DFT results

| Compound | System | Theory | Remark | ¹⁷O quadrupole coupling C_Q (eQV_zz/h) [MHz] |
|---|---|---|---|---|
| amorphous InGaZnO4 generated with a cooling rate of 270 K/ps | O atom (bonded to 3 Ga at 1.88 to 1.91 Å), no defects, quench #2 | r2SCAN with semicore states | such values missed their lab check; a learned potential made the glass | 5.27 |